Calculated properties

MGGAC run on CrZn4Ir4 (Cm) finished: electronic density of states near the Fermi level (within about 0.4 eV) = 0.631 states/eV per atom, spin polarisation in the vicinity of the Fermi level = 34.82 %, largest local magnetic moment (spin contribution) = 2.878 Bohr magnetons
HSE12s run on V5P3N (P63/mcm) finished: electronic density of states near the Fermi level (within about 0.4 eV) = 0.591 states/eV per atom
PBEsol+DMFT run on SnFe2Ta (Fm-3m, no. 225), neutral Sn_Ta, 32-atom cell (remark: not the ground state) finished: largest screened d-shell local moment in the paramagnetic phase = 0.907 Bohr magnetons, max. d-shell μ_inst = 1.862 Bohr magnetons
DFT-HSE06 run on NiPt5Co4 (P4/mmm, no. 123), (1 1 0) facet, 7.5 Å film (remark: doubtful: the cells may be in different spin or electronic states, so their differences needn't come from the stated change) finished: total magnetic moment per atom = 1.21 μB/atom
r²SCAN+D3(BJ)-ATM run on 2H-YCuO2 (P63/mmc), Ti substituting for Y, 1 in 8 (remark: doubtful: the run may have ended in a false, metastable or unconverged electronic or spin state) finished: calculated largest eigenvalue gap in the neighborhood of the Fermi level = 2.122 eV, calculated energy of the lowest unoccupied state relative to the highest occupied state = 0.000 eV; vs measured: undoped YCuO2 (phase not stated): optical gap 3.5 eV
PET-OMat-S (machine-learned potential) run on Ir4Fe3Cr (I4/mmm, no. 139), (1 0 0) facet, 5.6 Å film finished: specific surface energy = 2.75 J/m²
rVV10 run on Pt4S3Se4Te (P1), N substituting for S (site 2 of 3), 1 in 6 finished: ΔE_sub = 3.48 eV
r²SCAN+D3(BJ)-ATM run on Cd7MgSe4Te4 (Cm, no. 8), middle pair (remark: doubtful: it includes the strain energy of another functional's geometry) finished: binding energy E_b of the defect pair (negative for attraction) = 0.106 eV